Simulation summary

SOGGA gives Co3GaC [Pm-3m] (remark: doubtful: the average over energy may be far from the value at the Fermi level itself, and can even change the other way) a density of states within about 0.2 eV of the Fermi energy of 0.549 states/eV per atom. OFR2 predicts that Ru5CoNi2 [I4/mmm] has a density of states within about 0.2 eV of the Fermi energy of 1.114 states/eV per atom, an electron spin polarization in an energy window around EF of 1.71 % and a maximum local spin moment of 1.326 Bohr magnetons. optB88-vdW gives Zr3C4 [Immm] a density of states within about 0.2 eV of the Fermi energy of 0.423 states/eV per atom. r²SCAN+rVV10 gives AuAlO2 [I-42d] a density of states within about 0.2 eV of the Fermi energy of 0.388 states/eV per atom. HSE12s predicts that Ti5Ru3 [Im-3m] has a density of states within about 0.2 eV of the Fermi energy of 0.369 states/eV per atom, an electron spin polarization in an energy window around EF of 25.49 %, an arithmetic mean of the Voigt and Reuss shear moduli of 105.1 GPa, an aggregate Young's modulus Y (VRH) of 269.7 GPa, a single-crystal elastic constant C11 of 393.0 GPa and a single-crystal elastic constant C12 of 114.3 GPa. vdW-DF3-opt2 gives ScSi2 [Cmcm] (+3% shear strain between [010] and [100]) a density of states within about 0.2 eV of the Fermi energy of 0.390 states/eV per atom. DFT-PBEsol gives ordered Hf1.5Ti0.5Cu3 [Amm2] (on the lattice of Hf3TiPt6) a density of states within about 0.2 eV of the Fermi energy of 0.838 states/eV per atom, an electron spin polarization in an energy window around EF of 0.24 % and a maximum local spin moment of 0.502 Bohr magnetons. TASK gives Ru7Co [Fm-3m] (-1.6% biaxial strain in the (001) plane) a density of states within about 0.2 eV of the Fermi energy of 0.971 states/eV per atom. r²SCAN+rVV10 predicts that RhCu5 [R32] has a density of states within about 0.2 eV of the Fermi energy of 0.429 states/eV per atom. SCAN gives Nb3WAl2C2 [P3m1] a density of states within about 0.2 eV of the Fermi energy of 0.352 states/eV per atom. BEEF-vdW gives MgLaNi [C2/m] (at 2 GPa) a density of states within about 0.2 eV of the Fermi energy of 0.886 states/eV per atom. LDA+SOC predicts that Ru3Pt2Ni [C2/m] has a density of states within about 0.2 eV of the Fermi energy of 1.220 states/eV per atom. BEEF-vdW gives Al4NP2Sb [Amm2] (+1.5% shear strain between [010] and [001]) a density of states within about 0.2 eV of the Fermi energy of 0.148 states/eV per atom, an energy relative to the unstrained structure of 0.805 meV atom⁻¹ and a σ_shear of 0.858 GPa. HSE12s predicts that VCo2Ge [Fm-3m] has a density of states within about 0.2 eV of the Fermi energy of 0.426 states/eV per atom, an electron spin polarization in an energy window around EF of -43.74 % and a maximum local spin moment of 1.903 Bohr magnetons. vdW-DF-C09 gives Zr5Al2C3 [R-3m] (remark: doubtful) a density of states within about 0.2 eV of the Fermi energy of 0.294 states/eV per atom. WC predicts that full-Heusler ZrRu2Sn has a density of states within about 0.2 eV of the Fermi energy of 0.113 states/eV per atom. DFT-PBEsol predicts that Pt5CdSi [P4/mmm] has a density of states within about 0.2 eV of the Fermi energy of 0.624 states/eV per atom, an arithmetic mean of the Voigt and Reuss shear moduli of 68.58 GPa, an aggregate Young's modulus Y (VRH) of 186.6 GPa, a single-crystal elastic constant C11 of 293.8 GPa, a single-crystal elastic constant C12 of 213.7 GPa and a single-crystal elastic constant C13 of 175.1 GPa. DFT (LDA) gives TiCu2Al [P4/mmm] a density of states within about 0.2 eV of the Fermi energy of 0.855 states/eV per atom, an average Fermi velocity of 3.863 10⁵ m/s and a maximum local spin moment of 0.000 Bohr magnetons. DFT-HSE06 gives Sc2OsNi [P4/mmm] (remark: doubtful) a density of states within about 0.2 eV of the Fermi energy of 0.287 states/eV per atom. rSCAN gives ZrN [P63/mmc] a density of states within about 0.2 eV of the Fermi energy of 0.211 states/eV per atom. BEEF-vdW predicts that Sr3Zn2Sn2 [Immm] (+3% biaxial strain in the (001) plane) has a density of states within about 0.2 eV of the Fermi energy of 0.415 states/eV per atom, an energy relative to the unstrained structure of 10.85 meV atom⁻¹ and a mean in-plane stress σ∥ (positive = tensile) of 1.818 GPa. LAK predicts that HfZrNbSe6 [P3m1] has a density of states within about 0.2 eV of the Fermi energy of 0.850 states/eV per atom. DFT (LDA) predicts that InBAs2 [R3m] has a density of states within about 0.2 eV of the Fermi energy of 0.069 states/eV per atom. rVV10 gives NbWMoSe6 [Cm] (at 1 GPa) a density of states within about 0.2 eV of the Fermi energy of 0.441 states/eV per atom. DFT-PBEsol gives TiNb2TaSi4 [Pmm2] (on the lattice of TiMo2TaSi4) (remark: doubtful) a density of states within about 0.2 eV of the Fermi energy of 0.466 states/eV per atom. v2-sregTM gives Pu4BiN3 [Pm-3m] a density of states within about 0.2 eV of the Fermi energy of 1.522 states/eV per atom, an electron spin polarization in an energy window around EF of 91.84 % and a maximum local spin moment of 4.950 Bohr magnetons. DFT (LDA) predicts that SnSe [I4/mmm] has a density of states within about 0.2 eV of the Fermi energy of 0.198 states/eV per atom and an average Fermi velocity of 4.938 10⁵ m/s. DFT-r2SCAN predicts that FePtNi4 [C2/m] (+1.8% shear strain between [001] and [010]) has a density of states within about 0.2 eV of the Fermi energy of 0.639 states/eV per atom, an electron spin polarization in an energy window around EF of -55.66 % and a maximum local spin moment of 3.147 Bohr magnetons. DFT-r2SCAN predicts that TiInF6 [R-3] has a density of states within about 0.2 eV of the Fermi energy of 0.639 states/eV per atom, an electron spin polarization in an energy window around EF of 100 % and a maximum local spin moment of 0.778 Bohr magnetons. DFT-r2SCAN gives Pt7Cu [Fm-3m] (+2% biaxial strain in the (001) plane) a density of states within about 0.2 eV of the Fermi energy of 1.229 states/eV per atom, an energy relative to the unstrained structure of 9.260 meV atom⁻¹ and a mean in-plane stress σ∥ (positive = tensile) of 4.811 GPa. optB88-vdW predicts that hcp Fe (+3% uniaxial strain along [1-100]) has a density of states within about 0.2 eV of the Fermi energy of 1.305 states/eV per atom, an average Fermi velocity of 3.425 10⁵ m/s, an energy relative to the unstrained structure of 12.51 meV atom⁻¹ and a stress along the uniaxial loading direction (positive for tension) of 12.66 GPa. PBEsol+SOC predicts that La2Rh3Al [R-3m] has a density of states within about 0.2 eV of the Fermi energy of 0.398 states/eV per atom.